{"compound": "a Si dangling bond (backed by two Si and one O) near the interface of SiO2 on Si(001)", "system": "1.2 Å into the Si from interface 1, total charge 0, reaction: Si-H + HCl → Si-Cl + H2", "method": "DFT-HSE06", "remark": "one path at one site in one model; not checked against measurements", "energy of the transition state relative to the neutral passivated site alone and HCl in the gas [eV]": 1.65, "energy of the final state relative to the neutral passivated site alone and HCl in the gas [eV]": -0.61, "reaction energy from separated reactants to separated products [eV]": -0.62}
{"compound": "As dangling bond (back-bonds to one As, one Ga and one In) near Al2O3 on In0.5Ga0.5As(001) with an As-terminated surface", "system": "1.4 Å into the In0.5Ga0.5As from interface 2, the lower As-terminated (001) face of In0.5Ga0.5As against Al2O3, total charge 0, reaction: among the atoms of As-H + HCl, a step that breaks As-H, As-H and Ga-As and forms As-As and H-H", "method": "RPBE", "remark": "one path at one site in one model; a more direct path may be much lower; not checked against measurements", "energy of the transition state relative to the neutral passivated site alone and HCl in the gas [eV]": 1.69}